cadmium(II) selenide (P63/mmc), using the CdS cell parameters
functional: PET-OMAD-S (machine-learned potential)
c44: 25.83 GPa

ordered AlP0.8As0.2 (R3m)
functional: GFN1-xTB (tight binding)
c44: 31.31 GPa